Computed values

crystal & space group & theory & energy of formation [eV/atom] \\
\hline
Zr$_5$VC$_6$ & #164 & PBEsol & -0.8 \\